Calculated properties

DFT (PBEsol) predicts that Y2Sb4O8BrCl (I4/mmm, no. 139) has a C33 of 93.53 GPa, a C44 of 31.77 GPa, a highest zone-center phonon frequency of the computed cell of 552.8 cm^-1, an isotropic Poisson ratio (VRH) of 0.257, a polycrystalline longitudinal sound velocity of 4.918 km s⁻¹ and a polycrystalline transverse sound velocity of 2.812 km s⁻¹.